Simulation summary

According to TASK, an O vacancy with Mg in place of Hf beside it near the interface of amorphous HfO2 on amorphous SiO2 (1.2 Å into the amorphous HfO2 from interface 1) (remark: one site in one model; one charge is only metastable; the glass itself may hold the carrier; a nearby site is lower; a lower state of another sort isn't counted; the same calculation in HSE06 missed its lab check) has a trap energy ET − EV for the +1/0 transition, with respect to the a-HfO2 valence band of -0.84 eV.